Computed values

| Compound | Space group | System | Theory | Remark | Result |
|---|---|---|---|---|---|
| (001) face of bare monoclinic HfO2 | - | ordered monolayer of the carboxylic acid C12H24O2 (R-COOH → RCOO* + H*, R = undecyl, H* on a surface anion) | rev-vdW-DF2 | not checked against measurements; a small difference, which magnifies errors; at one density or more, includes a rearrangement of the surface | ΔE per added molecule (2.53 → 3.79 molecules/nm², ΔE < 0 favorable) -3.1 eV |
| hexagonal SrGaSn | P6_3/mmc | geometry optimized at the r²SCAN level | LAK | - | ballistic conductance per unit area across the (0001) plane 0.125 ×10¹⁵ S/m²; ballistic conductance per unit area across the (10-10) plane 0.0779 ×10¹⁵ S/m²; ballistic conductance per unit area across the (11-20) plane 0.0775 ×10¹⁵ S/m²; ballistic conductance per unit area across the (10-11) plane 0.0819 ×10¹⁵ S/m² |
| solute As(OH)2-OAs(OH)2 in liquid H2O | - | initial state, bond at the dash not yet attacked | B3LYP-D4/C-PCM | - | As–O distance to the leaving group 1.821 Å |
| elementary step MoO(NH3)Cl* → MoO(HCl)(NH2)* on β-Mo2N(001) with Mo/N termination | - | - | optB88-vdW//rev-vdW-DF2 | the same calculation in rev-vdW-DF2 missed its lab check; only an estimate, as no saddle converged | reaction barrier measured from the adsorbed reactant 2.62 eV |
| 3C-SiC | F-43m | diffusion of interstitial Ca, path: the lowest for long-range travel, charge +2 | DFT-HSE06 | a rival form or path lies close; not checked against measurements | pressure derivative of the migration barrier, dE_m/dP 0.7 Å^3; rate of change of the diffusion barrier with equibiaxial tensile strain in the (001) plane, lowest value over orientations -14 meV/%; maximum ∂E_m/∂ε_biax over orientations, (001) plane, tensile strain positive -12 meV/%; minimum strain derivative of the migration barrier over orientations, uniaxial stress along [110] (tensile strain positive) -122 meV/%; max. dE_m/dε over orientations (uniaxial stress ∥ [110], tensile ε > 0) 109 meV/% |
| monoclinic ScRe2O6 | P2_1/c | r2SCAN-relaxed structure, b < c < a | HSE06 + Boltzmann transport with a constant mean free path | the same calculation in r2SCAN missed its lab check; so anisotropic that a polycrystal's value can lie far from the mean; numerically unsure, as it hardly conducts in one direction | orientation-averaged normal Hall coefficient at 295 K (low field, negative for n-type conduction) -4.50 ×10⁻¹⁰ m³/C |
| amorphous Si3N4 film surface with NH2 and NH site densities of 4.3 and 4.3 nm⁻², respectively | - | reaction APTES → SiC9H23NO3* (in which the surface's N-Si bond parts; APTES = (3-aminopropyl)triethoxysilane), lateral cell area: 1.16 nm² | ωB97M-V//r²SCAN+rVV10 | not checked against measurements; its edge-sharing tetrahedra may be unusually reactive; one patch of a glass that a learned potential made; other bonds change too; the slab has a lower form | ΔE_rxn (separated reactants → adsorbed products, surface annealed) -1.65 eV |
| an isolated pair of neutral Si and Tl atoms | - | lowest electronic state found, relative to the separate atoms | scalar-relativistic LDA | not checked against measurements | interatomic potential energy U(r) at r = 0.25 Å 10533.3 eV; interatomic potential energy U(r) at r = 0.3 Å 6758.8 eV; interatomic potential energy U(r) at r = 0.35 Å 4558.4 eV; interatomic potential energy U(r) at r = 0.4 Å 3180.5 eV; interatomic potential energy U(r) at r = 0.45 Å 2265.8 eV; interatomic potential energy U(r) at r = 0.5 Å 1645.8 eV |
| monoclinic Al7BN8 | Cm | C_{B} defect, ordered alloy | DFT-r2SCAN | - | QTAIM charge of the C atom with the defect in the +1 charge state 1.19 e; QTAIM charge of the C atom with the defect in the 0 charge state 0.83 e; QTAIM charge of the C atom with the defect in the -1 charge state 0.18 e |
| SiO2 on relaxed Si0.5Ge0.5(001) | - | Ge dangling bond (backed by two Si and one Ge) (charge 0; spin moment 1 μB; 1.4 Å into the Si0.5Ge0.5 from the interface; nearest its centre are Ge at 0.0 Å, Si at 2.4 Å and Si at 2.4 Å) in a stack | PBEsol on HSE06 geometries | atoms' shifts narrowly missed their lab check; one small model of the interface; the alloy is an ordered stand-in | change in initial-state O 1s binding energy caused by the defect at one atom 3.4 Å from its centre 0.00 eV; change in initial-state Si 2p binding energy caused by the defect at one atom 3.5 Å from its centre 0.06 eV; change in initial-state O 1s binding energy caused by the defect at one atom 3.7 Å from its centre 0.00 eV; change in initial-state Si 2p binding energy caused by the defect at one atom 3.7 Å from its centre 0.00 eV; initial-state contribution to the defect-induced Si 2p binding-energy shift ΔE_B, averaged over 2 atoms at a distance of 3.9 Å from the defect center 0.01 eV; initial-state contribution to the defect-induced Ge 2p binding-energy shift ΔE_B, averaged over 2 atoms at a distance of 4.0 Å from the defect center 0.01 eV |
| CHCHCHCHC(ads) → CHCHCHC(ads) + CH(ads) on mixed-terminated (Al/Ir) IrAl(110) | - | - | harmonic transition-state theory on rev-vdW-DF2 | this method missed its lab check on barriers | lg(k_fwd/s⁻¹) at 200 °C 1.9; lg(k_fwd/s⁻¹) at 300 °C 3.9; lg(k_fwd/s⁻¹) at 400 °C 5.4; log10 of the backward rate constant in site⁻¹ s⁻¹ at 300 °C and unit coverages 4.8 |
| (001) face of bare monoclinic WO3 | - | ordered monolayer of the alcohol C18H38O (R-OH → RO* + H*, R = octadecyl, H* on a surface anion), grafting density 1.84 molecules/nm², 1 per simulation cell | rev-vdW-DF2 | not checked against measurements; protons moved, so the layer isn't quite the equation's product | average reaction energy per adsorbate (uncoated surface and gas as reference, negative = favourable) -2.53 eV; area-normalised energy of reaction between the uncoated substrate and the vapour (negative when exothermic) -4.7 eV/nm² |
| gas-phase reaction SnMe4 + HF → SnMe3F + CH4 | - | - | ωB97M(2)//PBE0-D3(BJ) | not checked against measurements | heat of reaction at 298 K (ΔH, negative if exothermic) -101.0 kJ/mol |
| gaseous SiHCl2Br | - | name: bromodichlorosilane | ωB97M-V//ωB97X-D3(BJ) | - | energy change of the cation on relaxation from the neutral geometry -0.49 eV |
| amorphous SiO2 film on a β-Ga2O3(-201) substrate | - | Ga atom (bonded to 6 O at 1.94 to 2.06 Å; 7.0 Å into the β-Ga2O3 from the interface) in a stack | PBEsol ΔSCF on HSE06 geometries | atoms' shifts narrowly missed their lab check; one small model of the interface | Ga 2p XPS chemical shift from the mean line in the interior of the β-Ga2O3 layer -0.03 eV; initial-state part of the Ga 2p shift (relative to the mean line inside the β-Ga2O3) -0.08 eV; final-state (screening) part of the Ga 2p shift (relative to the mean line inside the β-Ga2O3) 0.05 eV |
| Sn_Al substitution at the Σ3 (112)[1-10] STGB in CsCl-type RuAl | - | solute coverage 2.29 atoms/nm² | DFT-r2SCAN | - | shortest Sn–Ru interatomic distance 2.64 Å; shortest Sn–Al interatomic distance 3.04 Å; QTAIM (Bader) atomic charge of the Sn solute 0.57 e; segregation-induced normal expansion of the grain boundary, relative to the undecorated boundary 0.09 Å |
| gaseous Pt(vtms)(CO)3 | - | vtms: vinyltrimethylsilane | PBE0-D3(BJ) | - | dipole moment 2.49 D; HOMO energy, E_HOMO -6.93 eV; calculated HOMO–LUMO gap 6.00 eV; zero-point vibrational energy (ZPVE) 469.5 kJ/mol; standard molar entropy at 298 K 590 J/(mol K); calculated harmonic wavenumber of the strongest IR absorption band 2112 1/cm |
| low-density a-InGaZnO4 (ρ = 5.53 g/cm³) | - | In atom (with a share of the trapped electrons; neighbours O at 2.10, 2.20, 2.20 and 2.41 Å; nearest metal Zn at 2.58 Å; 4.55 Å from the defect) at interstitial H (charge -1; as a hydroxyl; nearest metals Zn at 2.4 Å, Zn at 2.5 Å, Zn at 2.7 Å, In at 3.2 Å and Ga at 3.3 Å) | DFT-r2SCAN | such values missed their lab check, which had only other elements; a learned potential made the glass; it may ionize in a larger cell; metals trap two of the electrons, and in HSE06 such forms are almost never as stable as charge +1; includes a lasting rearrangement of the glass | C_Q (e²qQ/h) of ¹¹⁵In -256 MHz; asymmetry parameter of the nuclear quadrupole interaction 0.83 |
| aqueous oxidation of the Si-H bond of SiH(SiH3)2-H (a cluster model of silicon) by H2O2 with NH3 | - | 3 more explicit waters, c(etchant) = 1 mol/L, etchant preassembled, oxidation in multiple steps | DLPNO-CCSD(T)/CBS//B3LYP-D4 plus ωB97M-V/SMD solvation | this method missed its lab check; the change with temperature is unreliable | log10 of the reaction rate per bond in 1/s from the Eyring equation at 80 °C with the preassociated etchant complex at 1 M -4.1 |
| Si atom occupying an Ru site in amorphous Ru37Ta37N26 | - | site-averaged | PBEsol on r²SCAN geometries | not checked against measurements; a learned potential made the glass; only 2 sites gave a value | site-substitution energy against elemental bulk Si and Ru -0.59 eV |
| diamond cubic Si | - | C_{Si}–N_{i} complex, charge 0, C1 symmetry, local vibrational mode: the highest of 5 | RPBE at r²SCAN's lattice | - | vibrational wavenumber in the harmonic approximation using a cell with 64 sites and a single k point 838 1/cm |
| the reaction CH2CHCCH2* → CH2CHCCH* + H* on Ir(211) | - | - | harmonic transition-state theory on RPBE//rev-vdW-DF2 | - | lg(k_fwd/s⁻¹) at 200 °C 5.7; lg(k_fwd/s⁻¹) at 300 °C 7.0; lg(k_fwd/s⁻¹) at 400 °C 7.9; log10 of the backward rate constant in site⁻¹ s⁻¹ at 300 °C and unit coverages 4.2 |
| cubic Cu | Fm-3m | [221] tensile deformation with full transverse and shear relaxation | DFT-r2SCAN | - | spacing of the Cu-Cu neighbours stretched most by the load at 10% strain in tension 2.837 Å |
| interstitial H in amorphous In-Ga-Zn oxide (In:Ga:Zn = 5:1:3) | - | 168-atom sample no. 6, Fermi level at the conduction band minimum, against ½H2 | DFT-HSE06 | a learned potential made the glass; the activation energy is too high, to judge by measurements | ΔE_f(min) + ΔE_m(long-range) for charge state +1 0.01 eV |